DFT results

Task: estimate the r²SCAN+rVV10//rev-vdW-DF2 result for the elementary step NH<sub>2</sub>NH* + * → NH<sub>2</sub>N* + H* on Ir(111) (remark: the same calculation in rev-vdW-DF2 missed its lab check).
Answer: intrinsic activation energy of the surface step, from the adsorbed reactant 1.32 eV

Q: What does rev-vdW-DF2 give for the dissociation of adsorbed CH<sub>2</sub>CHCHC into adsorbed CHCHCHC and adsorbed H on the Si-terminated (021) surface of C49-TiSi<sub>2</sub> (indexed with a < c < b) (remark: this method missed its lab check)?
A: The intrinsic activation energy of the surface step, from the adsorbed reactant is 0.88 eV.

Q: What does r²SCAN+rVV10//rev-vdW-DF2 give for NH<sub>2</sub>* dissociation into NH* and H* on the Si-terminated (112) surface of tetragonal MoSi<sub>2</sub> with 9.7 preadsorbed N atoms per nm² (cell cross-section 1.24 nm^2) (remark: the same calculation in rev-vdW-DF2 missed its lab check on clean surfaces' barriers; the surface itself rearranges; the layer has a lower arrangement that the search missed; the barrier may be too high, as the path starts above the reactants' lowest state; may include a further rebuilding of the surface; the barrier may be too low, as DFT didn't follow the whole path)?
A: The intrinsic activation energy of the surface step, from the adsorbed reactant is 2.00 eV.

Task: estimate the optB88-vdW//rev-vdW-DF2 result for NiAl(110), Al/Ni-terminated: cyclo[CH<sub>2</sub>CH<sub>2</sub>CH<sub>2</sub>CHCH]* → cyclo[CH<sub>2</sub>CH<sub>2</sub>CHCHCH]* + H* (remark: the same calculation in rev-vdW-DF2 missed its lab check).
Answer: intrinsic activation energy of the surface step, from the adsorbed reactant 1.24 eV and apparent activation barrier, referenced to the gas-phase reactant 0.65 eV

Task: estimate the RPBE//rev-vdW-DF2 result for the decomposition of the NH adsorbate to H and N adatoms on molybdenum (321).
Answer: intrinsic activation energy of the surface step, from the adsorbed reactant 1.04 eV

Task: estimate the RPBE//rev-vdW-DF2 result for decomposition of surface-bound cyclo[C(C(C)(CH<sub>3</sub>))CCC(CH<sub>2</sub>)CHCH] to adsorbed cyclo[C(C(C)(CH<sub>3</sub>))CCC(CH)CHCH] and adsorbed H over Ru(0001).
Answer: intrinsic activation energy of the surface step, from the adsorbed reactant 0.89 eV

Task: estimate the RPBE//rev-vdW-DF2 result for the elementary step CF<sub>3</sub>CO* + * → CF<sub>2</sub>CO* + F* on Rh(211).
Answer: intrinsic activation energy of the surface step, from the adsorbed reactant 1.29 eV

Q: What does rev-vdW-DF2 give for Nb(CH<sub>3</sub>O)<sub>2</sub>* → Nb(CH<sub>3</sub>O)* + CH<sub>3</sub>O* on Si-terminated NbSi<sub>2</sub>(10-12) (remark: this method missed its lab check; the saddle has no imaginary mode on a rigid slab)?
A: The intrinsic activation energy of the surface step, from the adsorbed reactant is 0.12 eV.

Q: What does optB88-vdW//rev-vdW-DF2 give for the reaction CH3CCH* → CH3CC* + H* on Si-terminated NiSi2(111) (remark: the same calculation in rev-vdW-DF2 missed its lab check)?
A: The intrinsic activation energy of the surface step, from the adsorbed reactant is 1.44 eV and the apparent activation barrier, referenced to the gas-phase reactant is -0.32 eV.

Task: estimate the r²SCAN+rVV10//rev-vdW-DF2 result for the reaction Al(CH3CH(CH2)CH3)Cl* → Al(CH3CH(CH2)CH3)* + Cl* on Al-terminated θ-CuAl2(001) (remark: the same calculation in rev-vdW-DF2 missed its lab check).
Answer: intrinsic activation energy of the surface step, from the adsorbed reactant 0.44 eV

Task: estimate the rev-vdW-DF2 result for the reaction Al(Me-amd)(CH3)* → Al(CH3)* + Me-amd* on Al-terminated RuAl(100) (Me-amd: N,N'-dimethylacetamidinate) (remark: this method missed its lab check).
Answer: intrinsic activation energy of the surface step, from the adsorbed reactant 0.66 eV

Task: estimate the optB88-vdW//rev-vdW-DF2 result for the elementary step CH<sub>3</sub>CH<sub>2</sub>I* + * → CH<sub>2</sub>CH<sub>2</sub>I* + H* on Cu(111) (remark: the same calculation in rev-vdW-DF2 missed its lab check; a reactant or product has no intact minimum).
Answer: intrinsic activation energy of the surface step, from the adsorbed reactant 1.80 eV and apparent activation barrier, referenced to the gas-phase reactant 1.08 eV

Task: estimate the optB88-vdW//rev-vdW-DF2 result for MoO<sub>2</sub>(NH)* → MoO<sub>2</sub>N* + H* on the Mo/N-terminated β-Mo<sub>2</sub>N(001) surface (remark: the same calculation in rev-vdW-DF2 missed its lab check).
Answer: intrinsic activation energy of the surface step, from the adsorbed reactant 1.29 eV

Task: estimate the RPBE//rev-vdW-DF2 result for the ligand dissociation step Ta(cyclo[CCHCHCHCH])(ad) → cyclo[CCHCHCHCH](ad) + Ta(ad) on the Si-terminated (10-12) facet of TaSi<sub>2</sub>.
Answer: intrinsic activation energy of the surface step, from the adsorbed reactant 3.11 eV

Q: What does r²SCAN+rVV10//rev-vdW-DF2 give for Al/Ir-terminated IrAl(110): AlH<sub>3</sub>(N(CH<sub>3</sub>)<sub>3</sub>)* -> AlH<sub>3</sub>* + N(CH<sub>3</sub>)<sub>3</sub>* (remark: the same calculation in rev-vdW-DF2 missed its lab check; it probably has a faster way to split)?
A: The intrinsic activation energy of the surface step, from the adsorbed reactant is 1.00 eV and the apparent activation barrier, referenced to the gas-phase reactant is -3.23 eV.

Task: estimate the rev-vdW-DF2 result for CH<sub>3</sub>NH* dissociation to CH<sub>2</sub>NH* + H* on Si-terminated RhSi(011), a MnP-type structure indexed with b < a < c (remark: this method missed its lab check).
Answer: intrinsic activation energy of the surface step, from the adsorbed reactant 0.89 eV

Q: What does r²SCAN+rVV10//rev-vdW-DF2 give for Ta(NH<sub>3</sub>)I<sub>4</sub>* → Ta(NH<sub>2</sub>)(HI)I<sub>3</sub>* on the N-terminated ε-TaN(10-11) surface (remark: the same calculation in rev-vdW-DF2 missed its lab check; only an estimate, as no saddle converged)?
A: The intrinsic activation energy of the surface step, from the adsorbed reactant is 2.11 eV.

Q: What does optB88-vdW//rev-vdW-DF2 give for CH3CNC* decomposition to CH3C* + CN* on an Ni-terminated δ-Ni2Si(100) slab with axes labelled so that b < a < c (remark: the same calculation in rev-vdW-DF2 missed its lab check)?
A: The intrinsic activation energy of the surface step, from the adsorbed reactant is 0.64 eV.

Q: What does RPBE//rev-vdW-DF2 give for Co(CH<sub>3</sub>CH(CH<sub>3</sub>)NC(CH<sub>2</sub>)NCH(CH<sub>3</sub>)CH<sub>3</sub>)* → Co* + CH<sub>3</sub>CH(CH<sub>3</sub>)NC(CH<sub>2</sub>)NCH(CH<sub>3</sub>)CH<sub>3</sub>* on the Si-terminated CoSi<sub>2</sub>(111) surface (remark: the saddle has no imaginary mode on a rigid slab; DFT didn't follow the whole path; the saddle is mainly another motion than the bond's breaking)?
A: The intrinsic activation energy of the surface step, from the adsorbed reactant is 0.77 eV.

Task: estimate the RPBE//rev-vdW-DF2 result for dissociation of adsorbed SiH<sub>2</sub>Cl into SiHCl* and H* on Si-terminated Mo<sub>3</sub>Si(110).
Answer: intrinsic activation energy of the surface step, from the adsorbed reactant 0.14 eV

Task: estimate the rev-vdW-DF2 result for the reaction AlH3(N(CH3)3)* → AlH2(N(CH3)3)* + H* on Al/Sc-terminated Al3Sc(111) precovered with 16.4 Al per nm² (1.16 nm² cell) (remark: this method missed its lab check on clean surfaces' barriers; the surface itself rearranges; the barrier may be too high, as the path starts above the reactants' lowest state).
Answer: intrinsic activation energy of the surface step, from the adsorbed reactant 0.51 eV

Q: What does RPBE//rev-vdW-DF2 give for the reaction Ir(CH3NC(CH2)NCH3)* → Ir* + CH3NC(CH2)NCH3* on Si-terminated IrSi(011) (axes b < a < c)?
A: The intrinsic activation energy of the surface step, from the adsorbed reactant is 1.08 eV.